{"compound": "CGe3Si8", "space_group": "Cm", "method": "GFN1-xTB (tight binding)", "density of states within about 0.4 eV of the Fermi level [states/eV per atom]": 0.114}
{"compound": "NiPt (11-20) surface", "space_group": "P3m1", "system": "4.0 Å thick film", "method": "r2SCAN meta-GGA", "net moment [μB per atom]": 0.75}